Relaxed structures from a DFT study of interstitial H near the interface of HfSiO4 on Si(001)

They can include metastable forms and reference structures, such as a clean host or a free molecule. Learned potentials proposed many of the starting structures, and made any amorphous part.

A periodic cell (H5Hf19O88Si123, charge -1), relaxed in r2SCAN:
235
Lattice="10.8885 0 0 0 10.8885 0 -1.2979 0.0441 32.6726" pbc="T T T"
O 1.211 3.939 0.049
O 9.25 1.431 0.127
O 3.59 6.812 0.052
Si 4.827 5.774 0.434
Si 5.634 10.247 0.44
Si 0.255 5.222 0.454
Si 8.109 2.5 0.63
Si 7.436 8.652 0.612
Si 10.353 0.35 0.683
Si 2.285 2.886 0.738
Si 2.557 7.923 0.723
Si 9.332 4.182 1.729
Si 6.486 1.237 1.761
Si 6.455 6.876 1.784
Si 3.851 9.529 1.847
Si 3.848 4.149 1.897
Si 9.193 9.569 1.871
Si 1.049 1.413 2.034
Si 1.108 6.725 2.057
Si 5.194 2.683 3.145
Si 7.891 5.494 3.081
Si 10.559 8.174 3.215
Si 2.473 10.886 3.223
Si 7.862 0.023 3.276
Si 10.588 2.844 3.286
Si 5.131 8.149 3.279
Si 2.512 5.426 3.383
Si 6.567 4.089 4.483
Si 3.815 1.379 4.577
Si 9.228 1.427 4.599
Si 9.194 6.819 4.565
Si 1.083 9.524 4.556
Si 6.504 9.533 4.62
Si 1.086 4.099 4.686
Si 3.823 6.829 4.696
Si 10.623 0.032 5.91
Si 7.874 2.776 5.943
Si 5.22 5.42 5.933
Si 5.154 0.022 5.964
Si 2.45 2.705 5.987
Si 10.581 5.489 5.963
Si 2.427 8.21 5.98
Si 7.866 8.167 5.971
Si 1.078 1.351 7.345
Si 6.53 1.396 7.296
Si 3.829 4.091 7.307
Si 9.243 4.112 7.332
Si 1.062 6.84 7.317
Si 6.541 6.769 7.343
Si 9.276 9.546 7.279
Si 3.801 9.556 7.348
Si 7.929 0.04 8.608
Si 2.438 5.462 8.638
Si 2.442 0.011 8.719
Si -0.281 2.744 8.686
Si 5.181 2.742 8.67
Si 7.908 5.454 8.727
Si 5.136 8.122 8.658
Si -0.288 8.191 8.673
H 5.298 10.726 8.939
Si 6.348 9.737 9.856
Si 3.847 1.382 10.027
Si 9.227 1.373 10.03
Si 1.096 4.124 10.027
Si 3.77 6.799 10.045
Si 6.508 4.097 10.067
Si 9.23 6.878 10.065
Si 1.06 9.532 10.057
Si 7.812 8.275 11.327
Si 7.846 2.7 11.422
Si 2.495 2.787 11.361
Si -0.263 5.505 11.364
Si 5.147 5.476 11.417
Si 2.427 8.174 11.428
Si -0.32 10.892 11.387
Si 5.166 0.072 11.455
Si 1.106 1.388 12.622
Si 9.244 4.125 12.659
Si 6.518 6.866 12.731
Si 3.823 9.561 12.746
Si 3.824 4.124 12.822
Si 1.066 6.816 12.822
Si 9.201 9.541 12.773
Si 6.493 1.371 12.886
Si -0.231 2.761 13.922
Si 2.426 0.049 14.014
Si 7.843 5.419 14.029
Si 5.177 8.242 14.138
Si 2.469 5.482 14.199
Si -0.333 8.191 14.156
Si 7.864 10.864 14.217
Si 5.149 2.766 14.255
Si 9.326 1.457 15.301
Si 1.053 4.043 15.413
Si 9.085 6.83 15.426
Si 1.139 9.575 15.415
Si 3.663 1.385 15.51
Si 3.861 6.876 15.549
Si 6.602 4.094 15.577
Si 6.521 9.502 15.686
Si -0.125 0.214 16.629
Si -0.505 5.306 16.575
Si 5.625 5.888 16.724
Si 8.353 2.978 16.789
Si 2.739 8.533 16.814
Si 4.896 10.796 16.826
Si 2.016 2.459 16.889
Si 7.321 7.554 16.885
O 9.361 4.209 17.256
O 0.904 1.291 17.418
O 3.847 9.647 17.55
H 9.973 10.364 17.645
O 0.315 6.181 17.677
O 5.355 0.828 18.115
O 8.197 2.059 18.105
H 5.261 5.536 18.119
O 2.082 8.201 18.286
O 2.386 3.004 18.373
O 7.629 7.545 18.507
Hf 0.577 7.171 19.303
O 3.145 0.648 19.625
Si 4.777 1.004 19.608
O -0.323 0.46 19.844
O 9.909 8.567 19.776
Hf 8.829 1.734 19.949
Hf 1.504 2.094 19.95
Hf 3.191 9.414 19.856
O 9.803 5.89 20.013
O -0.128 3.263 20.143
O 4.145 7.734 20.114
O 5.083 2.449 20.239
O 7.507 0.391 20.303
O 4.316 5.047 20.26
O 1.928 6.255 20.333
O 1.269 9.233 20.33
Hf 8.238 7.295 20.36
O 8.312 3.645 20.461
Si -0.233 9.85 20.506
O 5.197 10.539 20.47
Si 9.706 4.393 20.722
Si 3.498 6.369 20.746
Si 4.221 3.616 21.009
O 2.684 3.161 21.087
O 7.593 8.992 21.274
Si 6.615 10.367 21.437
O 7.036 6.229 21.659
O 1.375 0.952 21.887
O 3.163 9.762 22.05
O 9.328 1.666 22.111
O -0.628 9.904 22.07
O 9.955 4.733 22.299
O 3.602 6.562 22.329
O 9.284 7.364 22.359
O 4.885 3.881 22.503
O 5.731 9.248 22.606
Si 2.658 0.296 22.707
O 6.907 0.571 22.653
O 3.827 1.353 22.921
Si 8.012 1.672 23.122
Si 9.649 6.034 23.226
Hf 7.335 8.006 23.194
Hf -0.188 0.4 23.309
Hf 6.537 5.046 23.321
Hf 4.115 8.2 23.31
O 7.321 3.11 23.37
O 5.725 6.968 23.896
O 2.067 7.995 24.02
O 8.238 5.891 24.058
O 1.847 10.9 24.1
Hf 4.572 2.678 24.197
O 0.031 6.182 24.192
O 8.895 0.998 24.354
O 7.834 9.139 24.666
Si 1.334 6.819 24.883
O 5.676 1.298 25.015
O -0.239 10.024 24.953
O 5.615 4.383 25.17
O 2.434 5.665 25.212
O 3.972 9.207 25.157
O 3.006 3.113 25.324
Hf 1.743 9.434 25.72
Hf 8.86 10.323 25.794
Si 2.524 4.388 26.205
O 0.958 7.681 26.202
Si 5.908 1.092 26.579
Si 4.528 9.26 26.684
O 7.446 0.682 26.921
O 1.066 4.273 26.933
O -1.054 1.178 26.95
O 5.654 8.155 27.055
O 5.066 10.719 27.079
Hf 5.708 4.417 27.212
O 1.21 10.636 27.21
O 5.613 2.488 27.301
O 3.586 4.61 27.441
O 8.985 9.173 27.403
O 3.158 9.095 27.514
O 7.629 4.706 27.73
Si 0.211 0.776 27.818
O 1.133 2.015 28.396
O 5.192 6.14 28.641
Si 5.805 7.647 28.614
Hf 8.412 1.094 28.68
Hf 0.602 4.095 28.781
O 9.571 3.201 28.887
Si 8.48 8.887 28.903
Si 8.649 4.595 28.983
O 7.39 7.674 28.988
O 3.542 0.846 29.052
O -0.921 5.606 29.052
O -0.584 0.294 29.18
O 5.253 3.805 29.54
O 7.843 10.262 29.465
Si 2.316 1.695 29.575
O 1.622 5.715 29.636
O 4.913 8.567 29.576
Hf 3.682 5.044 29.701
Hf 3.355 9.779 29.667
O 7.173 2.073 29.776
O -1.08 8.504 29.818
O 2.413 3.308 29.89
O 1.625 8.774 29.923
O 7.724 4.55 30.324
Si 6.549 3.397 30.428
Hf 0.184 7.015 30.407
O 1.583 0.667 30.603
Hf 0.201 10.098 30.744
O 3.981 5.387 31.584
O 3.857 10.262 31.555
O -0.947 6.096 31.716
H 6.56 8.293 31.914
O 6.114 3.189 31.959
O -1.044 10.796 32.032
O 0.405 8.425 32.056
H 1.694 2.232 32.318

A periodic cell (H5Hf19O88Si123, charge +1), relaxed in r2SCAN:
235
Lattice="10.8885 0 0 0 10.8885 0 -1.2979 0.0441 32.6726" pbc="T T T"
O 9.254 1.443 0.137
O 1.219 3.95 0.052
O 3.608 6.831 0.074
Si 0.264 5.238 0.433
Si 4.841 5.787 0.417
Si 5.636 10.263 0.42
Si 8.113 2.518 0.618
Si 7.445 8.669 0.596
Si 10.359 0.359 0.674
Si 2.302 2.899 0.72
Si 2.558 7.939 0.707
Si 6.49 1.251 1.747
Si 9.344 4.198 1.71
Si 6.467 6.893 1.769
Si 3.852 9.549 1.829
Si 3.857 4.167 1.885
Si 9.196 9.581 1.866
Si 1.063 1.427 2.014
Si 1.113 6.737 2.044
Si 5.202 2.7 3.127
Si 7.905 5.511 3.06
Si 2.477 0.009 3.208
Si 10.567 8.184 3.203
Si 7.862 0.038 3.261
Si 10.606 2.862 3.255
Si 5.138 8.175 3.25
Si 2.516 5.44 3.368
Si 6.578 4.107 4.462
Si 9.2 6.832 4.549
Si 1.089 9.538 4.55
Si 3.816 1.399 4.551
Si 9.258 1.434 4.556
Si 6.505 9.548 4.607
Si 1.09 4.112 4.67
Si 3.83 6.858 4.661
Si 5.143 0.042 5.942
Si 10.618 0.04 5.898
Si 7.929 2.8 5.891
Si 5.237 5.468 5.894
Si 10.586 5.503 5.942
Si 7.868 8.181 5.948
Si 2.448 2.705 5.962
Si 2.431 8.213 5.968
Si 6.591 1.399 7.218
Si 3.8 4.156 7.232
Si 1.068 1.366 7.327
Si 9.252 4.129 7.318
Si 6.534 6.815 7.333
Si 1.058 6.851 7.304
Si 3.797 9.567 7.336
Si 9.25 9.563 7.267
Si 5.382 2.968 8.456
Si 7.887 0.029 8.635
Si 2.441 5.485 8.634
Si -0.292 2.744 8.675
Si 7.898 5.47 8.702
Si -0.316 8.19 8.651
Si 5.15 8.179 8.682
Si 2.353 10.836 8.698
H 4.502 1.804 9.095
Si 9.217 1.373 10.023
Si 1.094 4.124 10
Si 3.767 6.825 10.04
Si 9.245 6.85 10.049
Si 6.538 9.55 10.016
Si 6.542 4.129 10.11
Si 1.016 9.484 10.076
Si 3.603 1.189 10.245
Si 7.853 2.684 11.429
Si 2.454 2.828 11.421
Si -0.26 5.485 11.37
Si 5.125 5.487 11.417
Si 2.407 8.15 11.44
Si 7.878 8.195 11.419
Si -0.334 10.89 11.382
Si 5.199 10.868 11.443
Si 1.087 1.367 12.646
Si 9.242 4.112 12.668
Si 1.059 6.792 12.835
Si 6.491 6.834 12.774
Si 3.811 9.519 12.759
Si 9.22 9.554 12.808
Si 6.481 1.357 12.866
Si 3.837 4.13 12.85
Si -0.243 2.752 13.943
Si 2.433 0.037 14.02
Si 7.85 5.399 14.047
Si 2.459 5.471 14.222
Si -0.332 8.167 14.169
Si 5.161 8.222 14.174
Si 7.838 10.855 14.221
Si 5.147 2.744 14.26
Si 9.303 1.442 15.302
Si 1.045 4.03 15.43
Si 9.079 6.819 15.44
Si 1.139 9.555 15.407
Si 3.66 1.378 15.517
Si 6.602 4.076 15.586
Si 3.843 6.857 15.581
Si 6.515 9.49 15.7
Si -0.146 0.182 16.61
Si -0.504 5.304 16.597
Si 5.618 5.866 16.737
Si 8.353 2.963 16.808
Si 2.723 8.528 16.84
Si 4.891 10.787 16.835
Si 1.999 2.436 16.899
Si 7.315 7.54 16.903
O 9.355 4.201 17.253
O 0.887 1.261 17.356
O 3.842 9.637 17.514
H 9.963 10.324 17.627
O 0.319 6.19 17.673
O 5.348 0.816 18.116
O 8.199 2.031 18.102
H 5.257 5.496 18.126
O 2.046 8.226 18.292
O 2.359 2.973 18.376
O 7.625 7.536 18.507
Hf 0.567 7.167 19.329
O 3.138 0.641 19.621
Si 4.771 0.998 19.615
O -0.321 0.447 19.842
O 9.898 8.566 19.778
Hf 3.18 9.421 19.933
Hf 8.829 1.716 19.97
Hf 1.507 2.101 20.009
O 9.801 5.884 20.009
O 4.143 7.733 20.07
O 5.079 2.448 20.23
O -0.124 3.262 20.154
O 4.33 5.047 20.249
O 7.495 0.385 20.306
O 1.94 6.248 20.319
O 8.311 3.635 20.443
Hf 8.23 7.289 20.383
O 1.253 9.201 20.369
Si -0.245 9.841 20.522
O 5.187 10.537 20.482
Si 9.699 4.387 20.726
Si 3.512 6.372 20.729
Si 4.239 3.623 21.014
O 2.696 3.178 21.103
O 7.587 8.988 21.282
Si 6.609 10.362 21.453
O 7.034 6.224 21.662
O 1.38 0.948 21.894
O 9.323 1.662 22.107
O 3.159 9.762 22.066
O -0.644 9.909 22.082
O 9.94 4.73 22.3
O 3.618 6.582 22.308
O 9.287 7.36 22.349
O 4.899 3.883 22.503
O 5.725 9.245 22.616
Si 2.659 0.299 22.729
O 6.903 0.573 22.66
O 3.83 1.355 22.918
Si 8.011 1.671 23.127
Si 9.653 6.036 23.228
Hf 7.338 8.004 23.209
Hf -0.192 0.397 23.328
Hf 6.547 5.038 23.337
Hf 4.127 8.187 23.342
O 7.335 3.115 23.373
O 5.728 6.965 23.913
O 2.075 7.997 24.026
O 8.241 5.909 24.062
O 1.843 10.908 24.114
Hf 4.564 2.683 24.203
O 0.04 6.184 24.183
O 8.899 0.999 24.355
O 7.829 9.148 24.668
Si 1.339 6.819 24.884
O 5.669 1.308 25.02
O -0.241 10.021 24.962
O 5.613 4.383 25.168
O 2.443 5.666 25.208
O 3.967 9.218 25.172
O 3.002 3.112 25.331
Hf 1.737 9.432 25.732
Hf 8.854 10.325 25.803
Si 2.522 4.392 26.204
O 0.962 7.676 26.207
Si 5.905 1.102 26.583
Si 4.53 9.273 26.694
O 7.442 0.685 26.92
O -1.058 1.182 26.947
O 1.061 4.285 26.926
O 5.657 8.171 27.067
O 5.057 10.735 27.09
Hf 5.709 4.427 27.209
O 1.198 10.623 27.232
O 5.623 2.499 27.308
O 3.582 4.612 27.445
O 8.974 9.174 27.407
O 3.161 9.1 27.529
O 7.624 4.726 27.731
Si 0.205 0.782 27.817
O 1.132 2.022 28.387
O 5.185 6.148 28.64
Si 5.799 7.655 28.624
Hf 8.402 1.108 28.677
Hf 0.598 4.101 28.772
O 9.567 3.219 28.883
Si 8.466 8.9 28.907
Si 8.646 4.612 28.98
O 7.381 7.684 29.008
O 3.538 0.851 29.051
O -0.923 5.624 29.051
O -0.595 0.317 29.185
O 5.25 3.814 29.543
O 7.836 10.277 29.468
Si 2.312 1.703 29.568
O 1.62 5.724 29.632
O 4.903 8.57 29.591
Hf 3.345 9.782 29.644
Hf 3.678 5.051 29.684
O 7.176 2.084 29.794
O -1.088 8.521 29.818
O 2.407 3.315 29.887
O 1.611 8.776 29.917
O 7.724 4.567 30.326
Si 6.55 3.414 30.425
Hf 0.179 7.026 30.372
O 1.578 0.676 30.601
Hf 0.197 10.108 30.726
O 3.852 10.278 31.55
O 3.986 5.395 31.579
O -0.946 6.114 31.71
H 6.577 8.307 31.903
O 6.116 3.212 31.963
O -1.04 10.793 32.039
O 0.408 8.433 32.052
H 1.717 2.244 32.306

A periodic cell (H5Hf19O88Si123, charge +1), relaxed in r2SCAN:
235
Lattice="10.8885 0 0 0 10.8885 0 -1.2979 0.0441 32.6726" pbc="T T T"
O 1.211 3.935 0.047
O 9.247 1.426 0.13
O 3.605 6.818 0.07
Si 0.259 5.225 0.426
Si 4.835 5.769 0.407
Si 5.63 10.239 0.414
Si 8.108 2.502 0.61
Si 7.441 8.647 0.59
Si 10.354 0.343 0.665
Si 2.294 2.884 0.714
Si 2.553 7.926 0.7
Si 6.484 1.233 1.736
Si 9.338 4.181 1.705
Si 6.464 6.866 1.759
Si 3.85 9.526 1.83
Si 3.85 4.152 1.879
Si 9.195 9.562 1.855
Si 1.058 1.408 2.008
Si 1.11 6.724 2.038
Si 5.195 2.681 3.117
Si 7.899 5.488 3.059
Si 7.859 0.02 3.245
Si 10.605 2.848 3.248
Si 5.128 8.133 3.243
Si 10.563 8.168 3.198
Si 2.473 10.881 3.202
Si 2.51 5.426 3.363
Si 3.804 1.394 4.543
Si 9.26 1.41 4.545
Si 6.56 4.087 4.46
Si 9.195 6.812 4.542
Si 1.089 9.519 4.543
Si 6.512 9.507 4.577
Si 1.084 4.101 4.665
Si 3.829 6.822 4.675
Si 10.625 0.024 5.893
Si 7.938 2.797 5.878
Si 5.233 5.433 5.923
Si 10.576 5.488 5.943
Si 7.869 8.159 5.944
Si 5.106 10.862 5.895
Si 2.435 2.698 5.965
Si 2.426 8.192 5.965
Si 6.737 1.174 7.053
Si 1.064 1.356 7.324
Si 3.777 4.139 7.259
Si 9.244 4.118 7.333
Si 1.048 6.84 7.304
Si 6.528 6.807 7.335
Si 3.78 9.549 7.342
Si 9.285 9.518 7.254
H 5.994 2.104 8.099
Si 2.419 5.486 8.641
Si 7.939 10.844 8.644
Si 2.411 0.013 8.702
Si -0.286 2.742 8.677
Si 7.885 5.47 8.707
Si -0.284 8.191 8.665
Si 5.146 8.173 8.684
Si 4.945 2.972 8.899
Si 9.205 1.387 10.017
Si 1.089 4.121 10.02
Si 3.755 6.831 10.044
Si 9.244 6.857 10.046
Si 6.525 9.547 10.026
Si 3.759 1.371 10.085
Si 6.52 4.17 10.137
Si 1.048 9.533 10.061
Si -0.337 0.016 11.376
Si 5.185 0.039 11.394
Si 7.834 2.7 11.428
Si 2.454 2.801 11.415
Si -0.267 5.495 11.372
Si 2.405 8.178 11.435
Si 7.875 8.2 11.422
Si 5.112 5.52 11.451
Si 1.072 1.384 12.647
Si 9.233 4.124 12.665
Si 3.817 9.564 12.725
Si 3.813 4.134 12.846
Si 1.055 6.811 12.827
Si 6.485 6.863 12.792
Si 9.217 9.567 12.803
Si 6.473 1.365 12.859
Si -0.252 2.768 13.942
Si 2.426 0.051 14.009
Si 7.838 5.409 14.049
Si 2.449 5.487 14.218
Si -0.336 8.18 14.166
Si 5.153 8.267 14.162
Si 7.835 10.87 14.216
Si 5.138 2.756 14.252
Si 9.295 1.459 15.3
Si 1.036 4.046 15.429
Si 9.073 6.832 15.435
Si 1.135 9.57 15.401
Si 3.651 1.39 15.51
Si 6.588 4.087 15.585
Si 3.838 6.885 15.56
Si 6.511 9.511 15.699
Si -0.15 0.198 16.605
Si -0.514 5.316 16.594
Si 5.606 5.888 16.721
Si 8.341 2.977 16.806
Si 2.718 8.541 16.833
Si 4.883 10.803 16.831
Si 1.994 2.45 16.895
Si 7.308 7.554 16.894
O 9.342 4.216 17.252
O 0.881 1.276 17.357
O 3.836 9.65 17.513
H 9.96 10.336 17.619
O 0.31 6.201 17.669
O 5.339 0.831 18.112
O 8.188 2.043 18.1
H 5.232 5.529 18.111
O 2.046 8.229 18.287
O 2.356 2.985 18.373
O 7.617 7.545 18.5
Hf 0.561 7.177 19.323
O 3.13 0.649 19.619
Si 4.763 1.007 19.612
O -0.331 0.457 19.837
O 9.89 8.573 19.772
Hf 3.174 9.427 19.921
Hf 8.819 1.726 19.965
Hf 1.5 2.108 19.999
O 9.795 5.892 20.005
O -0.134 3.269 20.147
O 4.137 7.74 20.073
O 5.072 2.455 20.23
O 4.32 5.053 20.242
O 7.488 0.392 20.301
O 1.931 6.257 20.317
O 8.303 3.644 20.442
Hf 8.224 7.296 20.373
O 1.246 9.213 20.357
Si -0.252 9.85 20.514
O 5.179 10.543 20.474
Si 9.693 4.395 20.72
Si 3.503 6.377 20.726
Si 4.228 3.63 21.008
O 2.686 3.184 21.098
O 7.58 8.994 21.275
Si 6.601 10.367 21.445
O 7.027 6.23 21.655
O 1.371 0.955 21.889
O 9.314 1.669 22.105
O 3.151 9.766 22.058
O -0.651 9.915 22.075
O 9.935 4.736 22.295
O 3.609 6.581 22.305
O 9.279 7.366 22.345
O 4.889 3.89 22.498
O 5.717 9.248 22.608
Si 2.651 0.303 22.72
O 6.896 0.574 22.655
O 3.824 1.357 22.91
Si 8.002 1.674 23.123
Si 9.645 6.04 23.223
Hf 7.33 8.008 23.2
Hf -0.199 0.404 23.32
Hf 6.538 5.045 23.327
Hf 4.118 8.191 23.331
O 7.319 3.114 23.37
O 5.72 6.968 23.905
O 2.066 7.997 24.019
O 8.233 5.91 24.055
O 1.837 10.91 24.107
Hf 4.566 2.682 24.192
O 0.03 6.186 24.181
O 8.891 1.001 24.351
O 7.82 9.148 24.663
Si 1.332 6.819 24.878
O 5.664 1.302 25.013
O -0.246 10.024 24.955
O 5.609 4.386 25.162
O 2.435 5.666 25.203
O 3.959 9.217 25.165
O 3.002 3.112 25.32
Hf 1.73 9.432 25.72
Hf 8.849 10.325 25.794
Si 2.518 4.388 26.195
O 0.957 7.677 26.201
Si 5.899 1.098 26.576
Si 4.525 9.269 26.686
O 7.437 0.684 26.914
O -1.062 1.179 26.942
O 1.057 4.276 26.918
O 5.65 8.164 27.058
O 5.056 10.729 27.085
Hf 5.705 4.424 27.198
O 1.195 10.617 27.227
O 5.616 2.496 27.301
O 3.577 4.608 27.439
O 8.97 9.175 27.4
O 3.159 9.095 27.524
O 7.621 4.718 27.724
Si 0.201 0.776 27.81
O 1.128 2.014 28.382
O 5.183 6.141 28.633
Si 5.795 7.649 28.614
Hf 8.398 1.101 28.67
Hf 0.593 4.092 28.763
O 9.563 3.211 28.878
Si 8.462 8.895 28.898
O 3.536 0.843 29.049
Si 8.641 4.604 28.973
O -0.928 5.617 29.044
O 7.378 7.678 28.997
O -0.599 0.31 29.179
O 5.244 3.806 29.539
O 7.832 10.271 29.464
Si 2.308 1.695 29.562
O 1.615 5.716 29.624
O 4.9 8.561 29.585
Hf 3.34 9.771 29.633
Hf 3.674 5.042 29.672
O 7.171 2.076 29.787
O -1.093 8.512 29.81
O 2.402 3.307 29.881
O 1.606 8.766 29.908
O 7.719 4.559 30.319
Si 6.545 3.407 30.417
Hf 0.172 7.016 30.363
O 1.574 0.667 30.594
Hf 0.194 10.098 30.715
O 3.842 10.258 31.547
O 3.978 5.382 31.57
O -0.949 6.102 31.705
H 6.574 8.285 31.898
O 6.113 3.202 31.957
O 0.406 8.422 32.044
O -1.042 10.781 32.032
H 1.709 2.23 32.3

A periodic cell (H5Hf19O88Si123, charge +1), relaxed in r2SCAN:
235
Lattice="10.8885 0 0 0 10.8885 0 -1.2979 0.0441 32.6726" pbc="T T T"
O 9.243 1.453 0.135
O 1.2 3.954 0.051
O 3.599 6.847 0.069
Si 0.251 5.244 0.435
Si 4.829 5.799 0.411
Si 5.622 10.267 0.422
Si 8.102 2.526 0.619
Si 7.426 8.67 0.596
Si 10.347 0.369 0.671
Si 2.28 2.904 0.726
Si 2.546 7.95 0.706
Si 6.479 1.256 1.747
Si 9.329 4.205 1.718
Si 6.454 6.893 1.774
Si 3.84 9.553 1.835
Si 3.843 4.181 1.874
Si 9.179 9.589 1.854
Si 1.038 1.438 2.025
Si 1.106 6.744 2.044
Si 5.196 2.724 3.113
Si 7.888 5.51 3.074
Si 2.464 0.021 3.202
Si 10.538 8.184 3.184
Si 7.854 0.043 3.262
Si 10.579 2.868 3.275
Si 5.124 8.172 3.255
Si 2.507 5.446 3.369
Si 3.793 1.442 4.525
Si 6.562 4.108 4.483
Si 1.046 9.554 4.517
Si 9.221 1.444 4.584
Si 9.186 6.838 4.553
Si 6.498 9.542 4.6
Si 1.078 4.125 4.67
Si 3.835 6.846 4.676
Si 5.171 0.109 5.885
Si 10.606 0.051 5.902
Si 7.879 2.787 5.941
Si 5.211 5.438 5.937
Si 10.574 5.506 5.949
Si 2.361 8.185 5.913
Si 2.44 2.734 5.969
Si 7.868 8.193 5.961
Si 3.567 9.798 7.101
Si 1.062 1.383 7.321
Si 6.524 1.417 7.304
Si 3.826 4.1 7.295
Si 9.259 4.111 7.325
Si 6.6 6.746 7.331
Si 1.045 6.846 7.324
Si 9.261 9.565 7.275
H 4.57 8.836 7.871
Si 7.897 0.029 8.629
Si 2.443 5.465 8.628
Si 2.395 0.067 8.749
Si -0.281 2.748 8.687
Si 5.179 2.764 8.67
Si 7.936 5.428 8.738
Si -0.294 8.213 8.669
Si 5.38 7.961 8.923
Si 3.847 1.412 10.041
Si 9.225 1.374 10.032
Si 1.115 4.114 10.027
Si 6.524 4.087 10.078
Si 3.744 6.766 10.099
Si 9.273 6.85 10.059
Si 1.063 9.518 10.068
Si 6.607 9.583 10.091
Si 5.186 0.039 11.405
Si 7.86 2.696 11.432
Si 2.504 2.782 11.394
Si 5.16 5.448 11.444
Si -0.237 5.487 11.383
Si -0.308 10.897 11.387
Si 2.425 8.175 11.455
Si 7.924 8.18 11.461
Si 1.112 1.382 12.639
Si 9.255 4.117 12.672
Si 3.84 9.558 12.741
Si 1.078 6.801 12.843
Si 6.503 6.832 12.789
Si 9.258 9.562 12.829
Si 6.499 1.355 12.863
Si 3.836 4.108 12.855
Si -0.221 2.759 13.938
Si 2.446 0.046 14.017
Si 7.864 5.398 14.059
Si 2.478 5.474 14.224
Si -0.306 8.17 14.188
Si 5.176 8.245 14.163
Si 7.858 10.862 14.226
Si 5.163 2.739 14.263
Si 9.325 1.452 15.302
Si 1.06 4.037 15.432
Si 9.095 6.822 15.448
Si 1.163 9.565 15.416
Si 3.672 1.379 15.522
Si 6.613 4.074 15.592
Si 3.862 6.872 15.571
Si 6.532 9.497 15.702
Si -0.128 0.192 16.615
Si -0.489 5.305 16.603
Si 5.631 5.874 16.731
Si 8.368 2.967 16.809
Si 2.742 8.531 16.845
Si 4.904 10.791 16.84
Si 2.015 2.445 16.902
Si 7.327 7.545 16.903
O 9.369 4.203 17.26
O 0.902 1.272 17.369
O 3.861 9.637 17.526
H 9.979 10.332 17.628
O 0.333 6.19 17.68
O 5.358 0.824 18.12
O 8.208 2.032 18.101
H 5.258 5.514 18.12
O 2.064 8.223 18.296
O 2.373 2.986 18.379
O 7.63 7.544 18.51
Hf 0.575 7.175 19.331
O 3.144 0.648 19.621
Si 4.777 1.006 19.617
O -0.32 0.456 19.843
O 9.903 8.572 19.781
Hf 3.188 9.427 19.931
Hf 8.831 1.724 19.97
Hf 1.511 2.107 20.003
O 9.806 5.893 20.012
O 4.149 7.74 20.089
O 5.083 2.456 20.233
O -0.12 3.27 20.155
O 7.498 0.393 20.309
O 4.33 5.055 20.253
O 1.941 6.259 20.333
O 8.315 3.643 20.443
Hf 8.235 7.297 20.384
O 1.259 9.215 20.361
Si -0.24 9.849 20.521
O 5.19 10.544 20.484
Si 9.704 4.395 20.726
Si 3.514 6.378 20.741
Si 4.239 3.63 21.013
O 2.697 3.182 21.103
O 7.589 8.996 21.285
Si 6.612 10.37 21.455
O 7.036 6.232 21.664
O 1.38 0.956 21.893
O 9.325 1.67 22.11
O 3.16 9.769 22.067
O -0.639 9.916 22.082
O 9.942 4.737 22.302
O 3.62 6.582 22.32
O 9.288 7.368 22.353
O 4.899 3.89 22.504
O 5.727 9.252 22.618
Si 2.659 0.306 22.727
O 6.905 0.581 22.662
O 3.83 1.361 22.92
Si 8.012 1.68 23.128
Si 9.653 6.042 23.23
Hf 7.339 8.011 23.21
Hf -0.192 0.407 23.325
Hf 6.547 5.047 23.335
Hf 4.128 8.195 23.342
O 7.336 3.124 23.373
O 5.73 6.974 23.916
O 2.072 8.006 24.027
O 8.241 5.914 24.064
O 1.842 10.916 24.113
Hf 4.56 2.692 24.201
O 0.039 6.19 24.187
O 8.899 1.008 24.357
O 7.829 9.155 24.67
Si 1.338 6.828 24.885
O 5.668 1.32 25.02
O -0.242 10.031 24.964
O 5.611 4.392 25.169
O 2.442 5.677 25.212
O 3.963 9.227 25.172
O 2.998 3.121 25.332
Hf 1.732 9.442 25.73
Hf 8.853 10.335 25.802
Si 2.518 4.4 26.205
O 0.96 7.686 26.208
Si 5.902 1.113 26.582
Si 4.526 9.285 26.694
O 7.438 0.693 26.92
O -1.062 1.193 26.948
O 1.057 4.294 26.928
O 5.653 8.184 27.07
O 5.051 10.748 27.089
Hf 5.705 4.438 27.206
O 1.194 10.63 27.236
O 5.624 2.51 27.311
O 3.578 4.619 27.447
O 8.97 9.185 27.409
O 3.159 9.11 27.532
O 7.62 4.737 27.733
Si 0.201 0.792 27.817
O 1.128 2.031 28.388
O 5.18 6.159 28.639
Si 5.793 7.666 28.626
Hf 8.397 1.119 28.677
Hf 0.592 4.109 28.772
O 9.561 3.229 28.884
Si 8.46 8.91 28.907
Si 8.64 4.622 28.982
O 7.375 7.695 29.011
O 3.534 0.859 29.056
O -0.929 5.634 29.055
O -0.601 0.327 29.185
O 5.244 3.824 29.546
O 7.831 10.288 29.47
Si 2.307 1.712 29.568
O 1.614 5.733 29.634
O 4.896 8.578 29.595
Hf 3.337 9.788 29.642
Hf 3.673 5.06 29.68
O 7.172 2.093 29.797
O -1.095 8.53 29.82
O 2.401 3.324 29.89
O 1.602 8.783 29.918
O 7.718 4.576 30.328
Si 6.544 3.424 30.426
Hf 0.17 7.035 30.373
O 1.571 0.685 30.601
Hf 0.19 10.118 30.725
O 3.979 5.41 31.576
O 3.836 10.281 31.554
O -0.955 6.125 31.715
H 6.556 8.305 31.904
O 6.107 3.223 31.965
O -1.043 10.809 32.041
O 0.395 8.446 32.054
H 1.69 2.237 32.316
